Calculated properties

Task: estimate the LAK on r2SCAN geometries result for an In atom (bonded to 6 O; 2.68 Å from the defect) at interstitial H (charge +1; as a hydroxyl; nearest metals In at 2.6 Å, In at 2.7 Å, In at 2.8 Å, Ga at 2.8 Å and Zn at 2.9 Å) in amorphous InGaZnO4 (cooled at 270 K/ps) (remark: such values missed their lab check, which had only other elements; a learned potential made the glass; includes a lasting rearrangement of the glass).
Answer: quadrupole coupling C_Q of ¹¹⁵In 199 MHz